reaction CH3OH* → CH3* + OH* on Rh(211) precovered with 1.7 hfac per nm², 1.78 nm² cell, hfac: hexafluoroacetylacetonate by rev-vdW-DF2 (remark: the layer has a lower arrangement that the search missed; the search may have missed a lower arrangement of the layer) => d(C–O) at the transition state for the bond being cleaved 1.92 Å, imaginary frequency of the transition state (magnitude, rigid slab) 562 cm^-1, net Bader charge of the adsorbate at the transition state -0.03 e, ZPE correction to E$_{a}$,fwd -0.13 eV